Simulation summary

first-order saddle point for P diffusion into the Si-terminated tetragonal WSi₂(112) surface, 1.2 P atoms/nm², between its most stable site on the surface and that up to 2.15 Å deep by rev-vdW-DF2 (remark: rough, as the saddle is mainly a motion of other atoms; the saddle leads to a state with a displaced host atom) -> P local-mode frequency, lower of two normal to the migration path, host frozen 360 cm-1, P local vibrational mode (LVM) frequency, higher of two normal to the migration path, host frozen 408 cm-1
adatom of phosphorus on the TiSi(210) surface terminated by a mixed silicon–titanium layer, axes b < c < a, 1.0 P atoms/nm², most stable site by rev-vdW-DF2 -> frozen-host frequency of the lowest-lying of the three vibrational modes of the phosphorus atom 155 cm-1, middle of the three vibrational frequencies of P (host atoms fixed) 223 cm-1, highest of the three P normal-mode frequencies in a rigid host 325 cm-1